Computed values

| formula | space group | method | calculated band-gap energy [eV] |
|---|---|---|---|
| LaAlSeS | Pm | r2SCAN | 0.5 |
| LaPdZnPb₂ | I4̄m2 | HSE06 | 0.0 |